[HSE06 ΔSCF on r2SCAN+rVV10 geometries] clean monoclinic HfO2(001) slab, C atom (bonded to 2 H and C, and to Hf of the surface) of intact adsorbed C2H4, surface coverage 0.95 nm⁻² (remark: its lab check passed, but had no case like this; the surface is metastable, as it has a lower form; a bond of the surface opens): EB(C 1s) (adsorbate-free surface E_vac = 0, calibrated to one experimental line) = 288.78 eV
[DFT-HSE06] alpha-quartz SiO2 (P3221), Ge on Si's site next to interstitial Li, in its lowest form at each charge (remark: not checked against measurements): lowest of the three principal elastic dipole components, charge -1, Fermi level pinned to the VBM (positive = lattice dilation) = -0.4 eV, intermediate principal value of the elastic dipole tensor (positive = expansive) for charge state -1, Fermi level at the VBM = 6.5 eV, elastic dipole tensor, max. principal value (q = -1, EF at VBM, > 0 for expansion) = 14.2 eV